Simulation summary

Within r2SCAN meta-GGA, Si replacing Al paired with Ge replacing Al (Si$_\text{Al}$–Ge$_\text{Al}$) in α-Al$_2$O$_3$ (charge -2) (remark: such values missed their lab check, which had only other elements) is found to have an initial-state Al 2p binding-energy shift from the perfect crystal (one atom 3.2 Å from the defect's centre) of -0.83 eV, an initial-state Al 2p binding-energy shift from the perfect crystal (one atom 4.4 Å from the defect's centre) of -0.20 eV, an initial-state Al 2p binding-energy shift from the perfect crystal (mean over 2 atoms 4.6 Å from the defect's centre) of -0.90 eV and an initial-state Al 2p binding-energy shift from the perfect crystal (mean over 3 atoms 5.0 Å from the defect's centre) of -0.90 eV. Within r2SCAN meta-GGA, Mo replacing Al (Mo$_\text{Al}$) in 2H-AlN (charge +3) (remark: such values missed their lab check, which had only other elements) is found to have an initial-state Al 2p binding-energy shift from the perfect crystal (mean over 3 atoms 3.1 Å from the defect's centre) of 1.70 eV, an initial-state Al 2p binding-energy shift from the perfect crystal (mean over 4 atoms 3.2 Å from the defect's centre, the lower in value of 2 sorts there) of 1.65 eV and an initial-state Al 2p binding-energy shift from the perfect crystal (mean over 3 atoms 3.2 Å from the defect's centre, the higher in value of 2 sorts there) of 1.70 eV.